## the reaction AlCl3* + CuCl* → AlCl4* + Cu* on Al-terminated θ-CuAl2(001)
rev-vdW-DF2 results
remark: the surface itself rearranges
Cu-Cl bond length in the transition state (breaking bond): 2.37 angstrom
Al–Cl distance in the transition state, forming bond: 3.08 angstrom
transition-state imaginary-mode wavenumber with immobile slab atoms, sign dropped: 38 1/cm
net charge on the adsorbate at the saddle point (Bader partitioning): -2.83 e
E_ZPE(TS) − E_ZPE(IS): -0.01 eV